Relaxed structures from a DFT study of these cases:
- bis(ethylcyclopentadienyl)ruthenium adsorbed on a full inhibitor layer of (dimethylamino)dimethyl(octyl)silane (bound by SiMe2(nOct)(NMe2) → SiC12H28N* + ½ H2; 1.3 per nm²) on bare Cu(111)
- the reaction Ru(EtCp)2 → C14H17Ru* + H* (by C-H scission; Ru(EtCp)2 = bis(ethylcyclopentadienyl)ruthenium) at a full inhibitor layer of (dimethylamino)dimethyl(octyl)silane (bound by SiMe2(nOct)(NMe2) → SiC12H28N* + ½ H2; 1.3 per nm²) on bare Cu(111)
- the reaction Ru(EtCp)2 → Ru(EtCp)* + EtCp* (Ru(EtCp)2 = bis(ethylcyclopentadienyl)ruthenium) at a full inhibitor layer of (dimethylamino)dimethyl(octyl)silane (bound by SiMe2(nOct)(NMe2) → SiC12H28N* + ½ H2; 1.3 per nm²) on bare Cu(111)
- bis(ethylcyclopentadienyl)ruthenium adsorbed on a full inhibitor layer of (dimethylamino)dimethyl(octyl)silane (bound by SiMe2(nOct)(NMe2) → SiC12H28N* + ½ H2; 1.3 per nm²), less one molecule per cell, on bare Cu(111)
- the reaction Ru(EtCp)2 → C14H17Ru* + H* (by C-H scission; Ru(EtCp)2 = bis(ethylcyclopentadienyl)ruthenium) at a full inhibitor layer of (dimethylamino)dimethyl(octyl)silane (bound by SiMe2(nOct)(NMe2) → SiC12H28N* + ½ H2; 1.3 per nm²), less one molecule per cell, on bare Cu(111)

They can include metastable forms and reference structures, such as a clean host or a free molecule. Learned potentials proposed many of the starting structures, and made any amorphous part.

A slab (C26Cu108H46NRuSi), relaxed in r2SCAN+rVV10 with the first 54 atoms held:
183
Lattice="13.0813 0 0 -6.5407 11.3288 0 0 0 27.5" pbc="T T F"
Cu 2.907 0 6
Cu 7.267 0 6
Cu 11.628 0 6
Cu 0.727 1.259 6
Cu 5.087 1.259 6
Cu 9.448 1.259 6
Cu -1.454 2.518 6
Cu 2.907 2.518 6
Cu 7.267 2.518 6
Cu 0.727 3.776 6
Cu 5.087 3.776 6
Cu 9.448 3.776 6
Cu -1.454 5.035 6
Cu 2.907 5.035 6
Cu 7.267 5.035 6
Cu -3.634 6.294 6
Cu 0.727 6.294 6
Cu 5.087 6.294 6
Cu -1.454 7.553 6
Cu 2.907 7.553 6
Cu 7.267 7.553 6
Cu -3.634 8.811 6
Cu 0.727 8.811 6
Cu 5.087 8.811 6
Cu -5.814 10.07 6
Cu -1.453 10.07 6
Cu 2.907 10.07 6
Cu 1.454 0 8.055
Cu 5.814 0 8.055
Cu 10.174 0 8.055
Cu -0.727 1.259 8.055
Cu 3.634 1.259 8.055
Cu 7.994 1.259 8.055
Cu 1.454 2.518 8.055
Cu 5.814 2.518 8.055
Cu 10.174 2.518 8.055
Cu -0.727 3.776 8.055
Cu 3.634 3.776 8.055
Cu 7.994 3.776 8.055
Cu -2.907 5.035 8.055
Cu 1.454 5.035 8.055
Cu 5.814 5.035 8.055
Cu -0.727 6.294 8.055
Cu 3.634 6.294 8.055
Cu 7.994 6.294 8.055
Cu -2.907 7.553 8.055
Cu 1.454 7.553 8.055
Cu 5.814 7.553 8.055
Cu -5.087 8.811 8.055
Cu -0.727 8.811 8.055
Cu 3.634 8.811 8.055
Cu -2.907 10.07 8.055
Cu 1.454 10.07 8.055
Cu 5.814 10.07 8.055
Cu 2.169 1.247 10.086
Cu 6.534 1.246 10.087
Cu 10.895 1.247 10.097
Cu -0.008 2.502 10.09
Cu 4.362 2.524 10.108
Cu 8.721 2.506 10.091
Cu 2.183 3.788 10.139
Cu 6.535 3.771 10.093
Cu 10.894 3.764 10.093
Cu -0.012 5.024 10.089
Cu 4.331 5.027 10.144
Cu 8.697 5.021 10.12
Cu -2.187 6.281 10.093
Cu 2.184 6.261 10.138
Cu 6.526 6.279 10.101
Cu -0.006 7.543 10.089
Cu 4.368 7.513 10.129
Cu 8.715 7.537 10.093
Cu -2.189 8.797 10.096
Cu 2.177 8.797 10.085
Cu 6.533 8.798 10.089
Cu -4.369 10.056 10.093
Cu -0.009 10.061 10.094
Cu 4.349 10.057 10.087
Cu -2.193 11.315 10.086
Cu 2.175 11.318 10.097
Cu 6.53 11.313 10.097
Cu 0.709 1.24 12.128
Cu 5.079 1.231 12.107
Cu 9.447 1.235 12.141
Cu 2.891 2.476 12.103
Cu 7.287 2.471 12.099
Cu 11.603 2.497 12.141
Cu 0.673 3.747 12.109
Cu 5.093 3.739 12.138
Cu 9.439 3.756 12.142
Cu -1.477 5.015 12.136
Cu 0.679 6.288 12.112
Cu 9.442 6.282 12.13
Cu -1.472 7.541 12.13
Cu 2.894 7.557 12.113
Cu 7.279 7.573 12.113
Cu -3.642 8.803 12.135
Cu 0.718 8.795 12.118
Cu 5.084 8.803 12.107
Cu -1.463 10.056 12.127
Cu 2.895 10.058 12.134
Cu 7.261 10.061 12.137
Cu -3.649 11.305 12.128
Cu 0.72 11.301 12.132
Cu 5.073 11.309 12.131
Cu 7.277 5.034 12.174
Cu 5.101 6.262 12.229
Cu 2.839 5.025 12.358
C 5.672 5.108 13.882
H 5.568 4.009 14.045
H 6.674 5.325 14.292
H -1.984 8.033 14.446
H 4.649 0.401 14.497
H 1.867 3.093 14.536
H 3.666 7.99 14.469
H -0.299 0.916 14.598
H 7.259 1.152 14.586
N 2.846 4.966 14.569
H 0.527 8.934 14.635
H 3.628 2.985 14.667
H 0.753 5.198 14.728
H 6.189 8.079 14.659
H 4.85 10.165 14.74
H 1.663 6.716 14.772
C 2.751 3.553 14.99
H -5.692 10.119 15.016
C 1.665 5.677 15.101
Si 4.401 5.702 15.114
H 6.8 2.731 15.178
H -1.595 6.506 15.203
C 4.198 7.549 15.327
H -1.162 3.146 15.368
H -4.022 7.026 15.354
C -1.926 7.532 15.425
C 7.075 1.719 15.509
C 5.529 8.283 15.518
C 4.777 0.509 15.569
C 0.084 0.7 15.609
H 1.1 1.113 15.634
C 5.367 9.795 15.639
H 9.165 2.207 15.702
C 0.301 8.838 15.691
C 6.702 10.516 15.78
C -3.314 7.492 16.046
H 2.665 3.463 16.081
C 5.911 1.101 16.214
H 1.638 5.654 16.2
H 3.549 7.716 16.196
C -0.874 8.22 16.231
C 8.357 1.806 16.319
H -3.666 8.501 16.268
C -0.77 2.949 16.375
H 0.268 3.296 16.367
H 6.055 7.899 16.4
H -3.644 10.94 16.381
H 4.71 10.027 16.486
C 3.849 0.085 16.565
H 11.273 1.076 16.586
C -0.777 1.444 16.623
H 8.656 0.82 16.681
H 2.073 9.785 16.671
H 5.031 3.921 16.765
C 4.839 4.996 16.796
C 1.116 9.295 16.768
Ru -0.8 10.337 16.823
H 7.149 10.27 16.752
H -3.323 6.914 16.974
H 8.24 2.461 17.185
H -1.511 4.821 17.193
H 5.747 5.482 17.165
H 10.475 3.455 17.417
C -1.555 3.749 17.404
H 4.051 5.177 17.532
C 5.666 1.039 17.625
H -0.41 1.238 17.638
C -0.775 8.31 17.657
C 4.401 0.41 17.84
C 0.447 8.972 17.988
H 6.325 1.409 18.396
H -1.155 3.592 18.409
H -1.498 7.933 18.364
H 3.939 0.229 18.798
H 0.808 9.177 18.984

A slab (C12Cu108H28NSi), relaxed in r2SCAN+rVV10 with the first 54 atoms held:
150
Lattice="13.0813 0 0 -6.5407 11.3288 0 0 0 25" pbc="T T F"
Cu 2.907 0 6
Cu 7.267 0 6
Cu 11.628 0 6
Cu 0.727 1.259 6
Cu 5.087 1.259 6
Cu 9.448 1.259 6
Cu -1.454 2.518 6
Cu 2.907 2.518 6
Cu 7.267 2.518 6
Cu 0.727 3.776 6
Cu 5.087 3.776 6
Cu 9.448 3.776 6
Cu -1.454 5.035 6
Cu 2.907 5.035 6
Cu 7.267 5.035 6
Cu -3.634 6.294 6
Cu 0.727 6.294 6
Cu 5.087 6.294 6
Cu -1.454 7.553 6
Cu 2.907 7.553 6
Cu 7.267 7.553 6
Cu -3.634 8.811 6
Cu 0.727 8.811 6
Cu 5.087 8.811 6
Cu -5.814 10.07 6
Cu -1.453 10.07 6
Cu 2.907 10.07 6
Cu 1.454 0 8.056
Cu 5.814 0 8.056
Cu 10.174 0 8.056
Cu -0.727 1.259 8.056
Cu 3.634 1.259 8.056
Cu 7.994 1.259 8.056
Cu 1.454 2.518 8.056
Cu 5.814 2.518 8.056
Cu 10.174 2.518 8.056
Cu -0.727 3.776 8.056
Cu 3.634 3.776 8.056
Cu 7.994 3.776 8.056
Cu -2.907 5.035 8.056
Cu 1.454 5.035 8.056
Cu 5.814 5.035 8.056
Cu -0.727 6.294 8.056
Cu 3.634 6.294 8.056
Cu 7.994 6.294 8.056
Cu -2.907 7.553 8.056
Cu 1.454 7.553 8.056
Cu 5.814 7.553 8.056
Cu -5.087 8.811 8.056
Cu -0.727 8.811 8.056
Cu 3.634 8.811 8.056
Cu -2.907 10.07 8.056
Cu 1.454 10.07 8.056
Cu 5.814 10.07 8.056
Cu 2.172 1.245 10.087
Cu 6.532 1.246 10.09
Cu 10.891 1.247 10.097
Cu -0.007 2.499 10.087
Cu 4.366 2.522 10.114
Cu 8.717 2.508 10.09
Cu 2.185 3.784 10.136
Cu 6.534 3.771 10.096
Cu 10.893 3.766 10.093
Cu -0.012 5.024 10.087
Cu 4.332 5.023 10.147
Cu 8.698 5.026 10.121
Cu -2.187 6.285 10.091
Cu 2.182 6.259 10.135
Cu 6.526 6.279 10.101
Cu -0.007 7.545 10.088
Cu 4.367 7.51 10.127
Cu 8.717 7.54 10.094
Cu -2.188 8.8 10.098
Cu 2.172 8.797 10.086
Cu 6.533 8.799 10.087
Cu -4.366 10.057 10.096
Cu -0.01 10.062 10.097
Cu 4.345 10.056 10.086
Cu -2.19 11.316 10.091
Cu 2.17 11.319 10.096
Cu 6.53 11.311 10.095
Cu 0.713 1.236 12.125
Cu 5.082 1.228 12.127
Cu 9.442 1.235 12.141
Cu 2.894 2.475 12.106
Cu 7.284 2.468 12.106
Cu 11.605 2.496 12.131
Cu 0.675 3.746 12.099
Cu 9.438 3.756 12.136
Cu -1.478 5.021 12.128
Cu 0.673 6.292 12.109
Cu 9.445 6.286 12.135
Cu -1.473 7.544 12.137
Cu 2.89 7.559 12.105
Cu 7.279 7.571 12.113
Cu -3.638 8.801 12.143
Cu 0.711 8.797 12.129
Cu 5.084 8.801 12.101
Cu -1.464 10.055 12.139
Cu 2.889 10.059 12.128
Cu 7.263 10.058 12.13
Cu -3.642 11.305 12.135
Cu 0.715 11.303 12.141
Cu 5.072 11.308 12.123
Cu 5.092 3.739 12.155
Cu 7.278 5.032 12.171
Cu 5.101 6.254 12.23
Cu 2.834 5.028 12.351
C 5.655 5.099 13.901
H 5.576 4 14.082
H 6.654 5.342 14.302
H 3.745 8.009 14.373
H 0.174 0.852 14.533
H 5.079 10.125 14.503
H -0.867 3.106 14.596
H 1.755 3.187 14.569
N 2.806 5.023 14.57
H 3.509 3.017 14.7
H 0.719 5.317 14.692
H 1.668 6.809 14.73
H 6.279 8.044 14.832
C 2.655 3.622 15.017
Si 4.38 5.728 15.108
C 1.638 5.774 15.073
H 9.787 3.288 15.162
C 4.2 7.581 15.281
H 10.965 1.068 15.365
H -2.436 4.779 15.548
C 5.335 9.835 15.537
H -5.62 10.153 15.538
C 0.001 0.761 15.62
C -1.207 2.987 15.639
C 5.512 8.321 15.571
C 10.554 3.722 15.812
C 11.79 1.498 15.949
C 6.569 10.607 15.988
H 0.847 1.268 16.099
H 2.559 3.56 16.108
H 3.485 7.783 16.089
H 4.467 10.114 16.144
H 1.594 5.759 16.172
H -0.43 3.449 16.261
H 5.906 8.016 16.549
H 10.195 3.659 16.842
H 4.969 3.976 16.802
C 4.786 5.052 16.81
H 11.528 1.353 17.006
H 6.682 10.495 17.074
H 5.697 5.531 17.179
H 3.992 5.257 17.534
